First-principles data

formula, symmetry, system, method, remark, result
monoclinic Sn3Se4, C2/m, -, PET-OMAD-S (machine-learned potential), -, average volume per atom 27 Å3/atom
orthorhombic InAgSr, Imm2, under biaxial strain of -2.25% in the (001) plane, HSE12s, without LO-TO splitting, highest optical phonon frequency at Γ 139 cm-1
tetragonal CuPd2Mg, P4/mmm, -, r2SCAN, -, density of states within about 0.2 eV of the Fermi energy 0.200 states/eV per atom; ⟨vF⟩ 8.300 10⁵ m/s
ThCr2Si2-type Co2SrSi2, -, under biaxial strain of +1% in the (001) plane, PBEsol, -, "density of states within about 0.2 eV of the Fermi energy 0.529 states/eV per atom; E_strain 2.199 meV/atom; average in-plane normal stress (+ tensile, − compressive) 2.004 GPa"
tetragonal ZrScP2, P4/mmm, -, HSE06, without LO-TO splitting, highest optical phonon frequency at Γ 354 cm-1
tetragonal Cu8Ir, I4/mmm, uniaxial [110] strain of -0.75%, HSE06, -, density of states within about 0.2 eV of the Fermi energy 0.283 states/eV per atom; E_strain 0.139 meV/atom; tension-positive uniaxial stress -0.496 GPa
trigonal AlInBaGe2, P3m1, -, r²SCAN+SOC, -, density of states within about 0.2 eV of the Fermi energy 0.075 states/eV per atom
InAlTe3, P21/m, -, HSE06+D3, -, lattice parameter a 8.336 Å; cell parameter along the b axis 4.117 Å; c 10.58 Å; density 4.921 g/cm³; mean nearest-neighbour (NN) spacing 2.687 Å; lattice angle β of the conventional cell 102.7 degrees